DFT (r2SCAN) run on amorphous InGaZnO4 (a-InGaZnO4), In atom (with a share of the trapped electrons; neighbours O at 2.14, 2.19 and 2.25 Å; nearest metal In at 2.97 Å; 1.51 Å from the defect) at an O vacancy (charge 0; the missing O was bonded to 3 In and 1 Ga; nearest metals In at 1.5 Å, In at 2.1 Å, Ga at 2.5 Å, In at 2.8 Å and Ga at 3.5 Å) (remark: not checked against measurements; a learned potential made the glass; with the core hole its sign may differ) finished: In 1s BE shift (initial state only) vs. mean In BE of the defect-free film = 0.18 eV, initial-state In 1s core-level binding energy shift relative to the same atom in the defect-free structure = 0.09 eV